First-principles data

ZnGeH6 [R-3] by PBEsol+SOC -> N(E) within ~0.4 eV of E<sub>F</sub> 0.111 states/eV per atom
Pb<sub>4</sub>CdSTe<sub>4</sub>(11-20) surface [R-3m, rhombohedral], 4.4 Å film by GGA-PBEsol -> calculated E<sub>g</sub> 1.26 eV
BaZn<sub>2</sub>Al(11-20) surface [R3m, rhombohedral], 8.7 Å film by GGA-PBEsol (remark: doubtful) -> N(E) within ~0.2 eV of E<sub>F</sub> 0.519 states/eV per atom
Ta2MoCrN4 [P-6m2], (11-20) surface, 4.2 Å film by r²SCAN+rVV10 -> WF 3.79 eV
ZrWTi3C5 [R3m], neutral W-on-Zr antisite, 40-atom cell, from the pure elements by r²SCAN+SOC (remark: doubtful: it includes the strain energy of another functional's geometry) -> E<sub>f</sub> 1.51 eV
IrPt<sub>2</sub>S<sub>6</sub> [C2/m, monoclinic], ultrathin sheet, 1 layer by MS1 -> calculated E<sub>g</sub> 0.00 eV
CaY<sub>2</sub>Se<sub>4</sub> [Imma, orthorhombic] by MS1 -> electron band mass 0.42 m_e
NbMo<sub>2</sub>Pt(110) surface [Ama2, orthorhombic], 10.2 Å film by HSE -> calculated E<sub>g</sub> 0.00 eV
B<sub>4</sub>NP<sub>2</sub>As(010) surface [Cm, monoclinic], 6.1 Å film by r²SCAN -> calculated minimum direct energy gap 1.581 eV
LiInSe2 [R-3m], (10-10) surface, 7.9 Å film by DFT-LDA -> WF 5.42 eV
CaMg<sub>5</sub>Se<sub>6</sub> [C2/m, monoclinic], neutral vacant Mg site (site 2 of 3), 36-atom cell by SG4 -> calculated widest band gap in the vicinity of the Fermi level 2.267 eV, calculated energy separation between the highest filled and lowest empty states 0.000 eV
ordered CdSe<sub>0.5</sub>Te<sub>0.5</sub> [Cm, monoclinic], Bi-on-Se substitution (site 4 of 4), 1 in 8 by r²SCAN -> calculated energy separation between the highest filled and lowest empty states 0.107 eV
diaboleite (H<sub>4</sub>Pb<sub>2</sub>CuO<sub>4</sub>Cl<sub>2</sub>), Br-on-Cl substitution (1-fold site), 1 in 4 by HSE -> unit-cell parameter a 5.912 Å, c-axis lattice parameter 5.693 Å, mean dopant–nearest-neighbour distance 2.667 Å, change in cell volume per atom 2.354 %
La2PdGa [P4/mmm], (110) surface, 5.1 Å film by TASK -> N(E) within ~0.2 eV of E<sub>F</sub> 0.870 states/eV per atom
BaTlAs(11-20) surface [P3m1, trigonal], 4.6 Å film by r²SCAN (remark: doubtful) -> WF 3.02 eV
Cs<sub>2</sub>UO<sub>2</sub>Cl<sub>4</sub> (caesium uranyl chloride) [C2/m, monoclinic], neutral vacant Cs site, 36-atom cell by N12 -> net spin magnetisation per cell 0.995 Bohr magnetons, maximum local spin moment 0.067 Bohr magnetons
Ir<sub>4</sub>Bi<sub>3</sub>SbSe<sub>4</sub> [R3, rhombohedral] by r²SCAN -> enthalpy of formation -0.38 eV per atom
YbAuIn [P-62m], (10-10) surface, 13.5 Å film by PET-OMat-S (machine-learned potential) -> γ<sub>surf</sub> 1.09 J/m2
Rb<sub>2</sub>TeCl<sub>6</sub> (rubidium hexachlorotellurate(IV)) [I4/m, tetragonal], (101) face, 5.9 Å film by HSE -> electron affinity 3.04 eV
In<sub>5</sub>AlP<sub>4</sub>Sb<sub>2</sub> [Pmm2, orthorhombic], neutral P-on-In antisite (next to 2 P and 2 Sb), 24-atom cell by GGA-PBEsol (remark: doubtful) -> net spin magnetisation per cell 0.100 Bohr magnetons, maximum local spin moment 0.024 Bohr magnetons
Co<sub>2</sub>Si<sub>3</sub>(0001) surface [P-3m1, trigonal], 18.5 Å film by DFT-LDA (remark: doubtful: it includes the strain energy of another functional's geometry) -> γ<sub>surf</sub> 1.82 J/m2
AlGa3InSb5 [Cm, no. 8] by r²SCAN -> average distance from Al to its 4 nearest neighbors 2.682 Å, average distance from Ga to its 4 nearest neighbors 2.667 Å
Pd<sub>2</sub>CuIn [P3m1, trigonal] by r²SCAN -> N(E) within ~0.4 eV of E<sub>F</sub> 0.504 states/eV per atom
MnCo<sub>3</sub>Al<sub>4</sub>(110) surface [P4/mmm, tetragonal], 4.0 Å film by PBEsol+SOC -> calculated E<sub>g</sub> 0.00 eV